| formula | symmetry | system | theory | remark | result |
|---|---|---|---|---|---|
| rubidium lithium bismuth chloride RbLi2BiCl6 | R-3, No. 148 | - | MACE-MPA-0 (machine-learned potential) | - | lowest optical phonon at the zone centre (negative if imaginary) 40.91 cm⁻¹ |
| GeSi3C3Sn | Pm, No. 6 | As at the Sn position (As(Sn)), 1 in 4 | r2SCAN meta-GGA | - | density of states within about 0.4 eV of the Fermi level 0.061 states/eV per atom |
| AgP2F12 | P-1 | - | rVV10 | - | formation energy -2.27 eV/atom |
| lead manganese bromide PbMn2Br6 | C2/m, No. 12 | atomically thin sheet, 1 layer | TASK | doubtful | hole mass (harmonic mean over directions) 0.996 m_e |
| niobium ruthenium boride Nb2Ru6B | Fm-3m, No. 225 | (111) face, 18.2 Å film | WC | - | work function 5.07 eV |
| CsGaO2 | C2/m | - | DFT-LDA | - | electron effective mass 0.28 m_e |
| HfTi3Cu2 | P4mm | - | DFT (PBEsol) | - | bulk modulus 135 GPa |
| Y4Zn3In | R-3m | Pb substituting for In, 1 in 4 | r2SCAN meta-GGA | - | lattice constant a 5.115 Å; lattice constant c 25.19 Å; mean distance from the doped site to its 14 nearest neighbours 3.419 Å; change in volume per atom 0.413 % |
| Ni-Al compound Ni2Al5 | C2/c, No. 15 | (001) face, 13.2 Å film | HSE06 hybrid DFT | - | work function 4.45 eV |
| francium ruthenium fluoride FrRuF6 | R-3m, No. 166 | - | r2SCAN meta-GGA | doubtful | electron effective mass 5.76 m_e |
| yttrium iridium antimonide Y5Ir2Sb | Fmmm, No. 69 | - | HSE06 hybrid DFT | - | density of states within about 0.4 eV of the Fermi level 0.662 states/eV per atom |
| In2S3 | R-3c | (10-10) surface, 5.7 Å film | r2SCAN+D4 | - | surface energy 0.50 J/m2 |